Computed values

With DD-RSH-CAM, we obtain for Be_{Bi} in rhombohedral bismuth(III) telluride (#166) (remark: this method missed its lab check) a maximum stable charge state of 0.00 e and a lowest charge state that is stable of -1 e.

With r2SCAN+rVV10 with HSE06 band edges, we obtain for O_{S} in stibnite antimony sulfide (on the 4c site with 3 Sb neighbours at a mean 2.63 Å) (remark: a lower state may be missing; a charge may not be stable; a further charge may be stable) a maximum stable charge state of 0.00 e and a lowest charge state that is stable of -2 e.

With r2SCAN+rVV10 with HSE06 band edges, we obtain for Ni_{Cd} in cubic Mg3CdTe4 (#215) (an ordered alloy) (remark: this method missed its lab check) a maximum stable charge state of 1 e and a lowest charge state that is stable of -1 e.

Calculations on W on Al's site in Al2SbAs (P-4m2) (an ordered alloy) with r2SCAN+rVV10 with HSE06 band edges yield a maximum stable charge state of 1 e and a lowest charge state that is stable of 0.00 e.

With DD-RSH-CAM, we obtain for Cr_{i} in tetragonal MgZnSe2 (#115) (an ordered alloy) (remark: a lower state may be missing; a further charge may be stable; this method missed its lab check) a maximum stable charge state of 2 e and a lowest charge state that is stable of 0.00 e.

Calculations on Fe_{i} in cubic dysprosia with HSE06 (remark: a lower state may be missing; this method missed its lab check) yield a maximum stable charge state of 3 e.

Calculations on Pt_{i} in rhombohedral PZT 50/50 (#160) with r2SCAN with HSE06 band edges (remark: a lower state may be missing; a further charge may be stable; a charge may not be stable) yield a maximum stable charge state of 5 e.

Calculations on Li_{Hf} in HZO (#2) (an ordered alloy) with HSE06 yield a maximum stable charge state of 1 e and a lowest charge state that is stable of -3 e.

Calculations on interstitial O in rhombohedral Bi2Se3 (R-3m) with HSE06 (remark: a lower state may be missing; a further charge may be stable; a charge may not be stable; this method missed its lab check) yield a maximum stable charge state of 0.00 e and a lowest charge state that is stable of -2 e.

With HSE06, we obtain for Fe_{Al} in cubic Ga7AlAs8 (#216) (an ordered alloy) (remark: this method missed its lab check) a maximum stable charge state of 0.00 e and a lowest charge state that is stable of -1 e.

Calculations on interstitial Ar in zinc-blende GaP (F-43m) with r2SCAN with HSE06 band edges (remark: the carriers may be the host's own; a lower state may be missing) yield a maximum stable charge state of 2 e and a lowest charge state that is stable of 0.00 e.

With HSE06, we obtain for Gd_{Sr} in ferroelectric SBT (remark: a further charge may be stable; this method missed its lab check) a maximum stable charge state of 1 e and a lowest charge state that is stable of 0.00 e.

With r2SCAN with HSE06 band edges, we obtain for F_{O} in ordered inverse spinel zinc orthostannate (#91) (on the 8d site with 3 Zn + 1 Sn neighbours at a mean 2.04 Å) (remark: this method missed its lab check) a maximum stable charge state of 1 e and a lowest charge state that is stable of 0.00 e.

With r2SCAN+rVV10 with HSE06 band edges, we obtain for Re_{Bi} in monoclinic BiSbTe3 (#10) (an ordered alloy) (remark: this method missed its lab check) a maximum stable charge state of 1 e.

Calculations on Fe_{Zn} in cubic Zn4SeS3 (#215) (an ordered alloy) with HSE06 (remark: this method missed its lab check) yield a maximum stable charge state of 1 e and a lowest charge state that is stable of 0.00 e.

Calculations on interstitial Fe in 2H-MoTe2 (P63/mmc) with HSE06 (remark: a lower state may be missing; a charge may not be stable; a further charge may be stable; this method missed its lab check) yield a maximum stable charge state of 2 e and a lowest charge state that is stable of -2 e.